{"formula": "alpha-cristobalite SiO2 (101) surface carrying 4.9 × 10¹⁴ single silanols/cm²", "case": "band of the Hf-O stretch of OH bonded to Hf (mixed with the bend of OH bonded to Hf; the 3rd highest in wavenumber of 3 such; 2 modes per cell) at the reacting site before the step Hf-O-H* + SiH(NMe2)3 → Hf-O-SiH(NMe2)2* + HNMe2 (earlier: HfCl4 binds at O-H and loses Cl as HCl, then H2O replaces the grafted group's Cl with OH, releasing HCl (three times)), simulation cell of 1.6 nm²", "xc": "r2SCAN+rVV10", "remark": "not checked against measurements", "IR intensity per cell with the field normal to the surface [km/mol]": 14}
{"formula": "gaseous Ir(acac)(C2H4)", "case": "name: (acetylacetonato)(ethylene)iridium", "xc": "binary-encounter-Bethe (BEB) theory on G0W0 levels//ωB97X-D3(BJ)", "remark": "not checked against measurements", "total electron ionization cross section at 50 eV [Å²]": 29.6, "total electron ionization cross section at 70 eV [Å²]": 31.0, "total electron ionization cross section at 100 eV [Å²]": 30.1, "total electron ionization cross section at 200 eV [Å²]": 24.0, "total electron ionization cross section at 500 eV [Å²]": 14.2, "total electron ionization cross section at 1000 eV [Å²]": 8.61}
{"formula": "decomposition of SiH2Cl2* to SiH2Cl* + Cl* over silicon-terminated TaSi2(10-12) with preadsorbed fluorine (15.7 atoms/nm²)", "case": "A = 1.53 nm²", "xc": "harmonic transition-state theory on RPBE//rev-vdW-DF2", "remark": "the surface itself rearranges; the layer rearranges into a lower form than its reference; it may split as it lands; the layer has a lower arrangement that the search missed; counts from the reactant's rearranged layer; the top may be too high, as its layer is in a higher form than the reactant's; the search may have missed a lower arrangement of the layer; may include a further rebuilding of the surface; the reactant is unbound in this method, so this means little", "log10 of the forward rate coefficient in s⁻¹ at 200 °C": -28.0, "log10 of the forward rate coefficient in s⁻¹ at 300 °C": -21.1, "log10 of the forward rate coefficient in s⁻¹ at 400 °C": -16.2}
{"formula": "Ge(111) covered by 1 ML H (one per top Ge atom)", "case": "etch step (*Ge)2GeI2 + I2(g) → (*Ge)GeI3 + *GeI (I2 breaking the Ge-Ge back bond; once the site has reacted with 1 HI), cell area 1.25 nm²", "xc": "HSE06-D3(BJ)//r2SCAN+rVV10 with a ωB97M-V cluster correction", "remark": "not checked against measurements", "adsorption energy before reaction (negative if bound) [eV]": -0.57}
{"formula": "Si on C's site near the interface of nitrided SiO2 on the polar faces of 4H-SiC", "case": "6.4 Å into the 4H-SiC from interface 1, the Si face, (0001), of 4H-SiC against nitrided SiO2, at a site bonded to 4 Si, Fermi level at the VBM of 4H-SiC, against Si and graphite", "xc": "HISS", "remark": "one site in one model; not checked against measurements", "E_f (q = +2) [eV]": 3.88, "E_f (q = +1) [eV]": 3.88, "E_f (q = 0) [eV]": 4.45}
{"formula": "clean monoclinic HfO2(-111) surface", "case": "one impact of a neutral 50 eV Ne atom, 0° off-normal, 0 K slab, initial line of flight 0.80 Å from O (z = 1.2 Å) and 1.59 Å from Hf (z = 1.2 Å), depth z positive into the slab from the outermost host atom", "xc": "r2SCAN molecular dynamics", "remark": "one trajectory, not a mean", "PE gain (t = 0.6 fs) [eV]": -0.02, "PE gain (t = 3.6 fs) [eV]": -0.02, "PE gain (t = 6.5 fs) [eV]": 0.18, "PE gain (t = 9.5 fs) [eV]": 2.06, "PE gain (t = 12.7 fs) [eV]": 12.45, "PE gain (t = 14.1 fs) [eV]": 17.70}
{"formula": "clean GaAs(110)", "case": "etch step CH3Cl(g) → CH3 (on 1 As) + Cl (on 1 Ga) (CH3Cl breaking its C-Cl bond), in-plane cell area of 1.35 nm²", "xc": "transition-state theory on r2SCAN+rVV10", "remark": "not checked against measurements", "log10 reaction rate (s⁻¹ per free site, from gas, 1 Torr, 25 °C)": 0.0, "log10 reaction rate (s⁻¹ per free site, from gas, 1 Torr, 250 °C)": 0.8, "log10 reaction rate (s⁻¹ per free site, from gas, 1 Torr, 600 °C)": 1.5, "log10 of the elementary-step rate constant in s⁻¹ from the adsorbed state at T = 25 °C": 1.6, "log10 of the elementary-step rate constant in s⁻¹ from the adsorbed state at T = 250 °C": 5.8, "log10 of the elementary-step rate constant in s⁻¹ from the adsorbed state at T = 600 °C": 8.1}
{"formula": "C outdiffusion at Rh(211) (stepped surface)", "case": "1.4 × 10¹⁴ C atoms/cm², migration from the most favorable site 2.15–4.3 Å deep to the most favorable one no deeper than 2.15 Å", "xc": "rev-vdW-DF2 + harmonic transition-state theory", "remark": "this method missed its lab check", "log₁₀ k (T = 200 °C, k in s⁻¹)": -4.3, "log₁₀ k (T = 300 °C, k in s⁻¹)": -1.3, "log₁₀ k (T = 400 °C, k in s⁻¹)": 0.8}